r2SCAN meta-GGA predicts that CrHg8P15 [P3m1] has a volume of 22.6 Å3/atom.

r2SCAN meta-GGA predicts that the (111) surface of LiNiBi [F-43m, No. 216] (remark: on the Li side of (111), nearest to Ni) has a r2SCAN H2(g) dissociative chemisorption barrier of 0.08 eV.

r2SCAN meta-GGA predicts that the (110) surface of ScNiAl [Cmcm] (no spin) has a γ_surf of 1.76 J m-2.

HSE06 hybrid DFT predicts that SnSi2O5 [P2_1/c, No. 14] has a volume of 19.8 Å3/atom.

r2SCAN meta-GGA predicts that chromium(III) arsenate (CrAsO4) [Pnma, No. 62] has a compression modulus of 109 GPa.

r2SCAN meta-GGA predicts that Y3Ga3Ir2O12 [Ia-3d] has a magnetization M of 0.00 μ_B/atom.

r2SCAN+rVV10 predicts that CsBa3(CN2)(N3)F4 [P2_12_12, No. 18] has a volume of 18.8 Å3/atom.

r2SCAN meta-GGA gives RbLiZnS2 [I-4m2, No. 119] a r2SCAN electronic dielectric constant of 4.13.